First-principles data

Crystal, Space group, System, Method, Remark, Surface formation energy [J/m2]
trigonal SrLaCu2Sb2(11-20), P-3m1, thickness t = 4.4 Å, r2SCAN+SOC, doubtful: it includes the strain energy of another functional's geometry, 0.96
MgAu6Zn5, Immm, "(001) surface, 13.1 Å film", SevenNet-l3i5 (machine-learned potential), -, 0.67
hexagonal CsMgBr3 (cesium magnesium bromide), P63/mmc, "(10-10) face, thickness t = 6.5 Å", MACE-MPA-0 (machine-learned potential), -, 0.09
rhombohedral Y4SeS2(10-11), R-3m, thickness t = 10.0 Å, DFT-HSE06, doubtful: it includes the strain energy of another functional's geometry, 1.04
tetragonal Fr2PoCl4Br2(101), I4/mmm, thickness t = 12.4 Å, DFT-PBEsol, -, 0.06
PrCu2Ge2, I4/mmm, "(100) surface, 4.1 Å film", SevenNet-l3i5 (machine-learned potential), -, 1.18
orthorhombic EuIrSn2(010), Cmcm, thickness t = 16.5 Å, HISS, doubtful: it includes the strain energy of another functional's geometry, 0.73
tetragonal Mn2Ga5(100), P4/mbm, thickness t = 8.7 Å, SevenNet-0 (machine-learned potential), -, 0.90
Mg2YGa4, C2/c, "(001) surface, 14.4 Å film", DFT-HSE06, doubtful: it includes the strain energy of another functional's geometry, 0.92
monoclinic MgPd2Ag6(001), C2/m, thickness t = 12.0 Å, DFT-r2SCAN, -, 1.15
InAuNiSn, C2/m, "(010) surface, 10.3 Å film", HSEsol, doubtful: it includes the strain energy of another functional's geometry, 1.14
orthorhombic Ba2HgSb2(100), Cmc21, thickness t = 4.9 Å, DFT-r2SCAN, -, 0.53
trigonal MoZnInF6(11-20), P312, thickness t = 11.0 Å, DFT-PBEsol, -, 0.48
TaNi2Ga, Fm-3m, "(110) surface, 6.3 Å film", SevenNet-l3i5 (machine-learned potential), -, 1.49
Ba4SSe3, R-3m, "(11-20) surface, 11.5 Å film", PET-MAD-S 1.6 (machine-learned potential), -, 0.73
NaTmS2, R-3m, "(11-20) surface, 3.9 Å film", DFT-r2SCAN, -, 0.73
RhPd5, P4/mmm, "(101) surface, 8.0 Å film", DFT-HSE06, doubtful: it includes the strain energy of another functional's geometry, 1.69
tetragonal Pb4CdS5(001), I4/m, thickness t = 5.9 Å, PET-OMat-S (machine-learned potential), -, 0.09
monoclinic ScBiS2(010), C2/c, thickness t = 9.1 Å, DFT-HSE06, doubtful: it includes the strain energy of another functional's geometry, 0.63
GdCrO4, I41/amd, "(110) surface, 7.6 Å film", DFT-r2SCAN, doubtful: it includes the strain energy of another functional's geometry, 0.74
tetragonal Rb2ZrCl4Br2(101), I4/m, thickness t = 11.9 Å, DFT (LDA), doubtful: it includes the strain energy of another functional's geometry, 0.15
Mn6Co5Ga, Cmmm, "(010) surface, 18.1 Å film", DFT-r2SCAN, -, 2.46
tetragonal Y5PdCu4(110), P4/mmm, thickness t = 9.7 Å, r2SCAN+D3(BJ), -, 1.41
Hf5NbFe4, P4/mmm, "(110) surface, 8.8 Å film", DFT-HSE06, doubtful: it includes the strain energy of another functional's geometry, 2.62
cubic TiIrPdCu(110), F-43m, thickness t = 10.7 Å, DFT-HSE06, doubtful: it includes the strain energy of another functional's geometry, 2.06
orthorhombic Y3Zn2Al3(010), Cmcm, thickness t = 10.5 Å, vdW-DF-cx, doubtful: it includes the strain energy of another functional's geometry, 1.30
tetragonal BaSrBiF2(100), I4mm, thickness t = 6.2 Å, DFT-r2SCAN, doubtful: it includes the strain energy of another functional's geometry, 0.60
cubic MgRh4Se8(001), F-43m, thickness t = 15.6 Å, DFT-HSE06, doubtful: it includes the strain energy of another functional's geometry, 0.36
Ni3Cu, Imm2, "(100) surface, 3.7 Å film", DFT-PBEsol, -, 2.50
TiMoC, R3m, "(11-20) surface, 9.1 Å film", DFT-HSE06, doubtful: it includes the strain energy of another functional's geometry, 3.23
tetragonal Ti4NbRu5(110), P4/mmm, thickness t = 4.3 Å, DFT-PBEsol, -, 2.55
cubic TaRu2In(110), Fm-3m, thickness t = 8.9 Å, DFT-HSE06, doubtful: it includes the strain energy of another functional's geometry, 2.52